Simulation summary

## amorphous gallium zinc oxide with an atomic Ga:Zn ratio of 1:2, Zn atom (bonded to 4 O at 1.87 to 2.25 Å), defect-free, quenched sample 7
r2SCAN results
remark: such values missed their lab check; a learned potential made the glass
quadrupole coupling C_Q of ⁶⁷Zn: 41.0 MHz
field-gradient asymmetry η: 0.19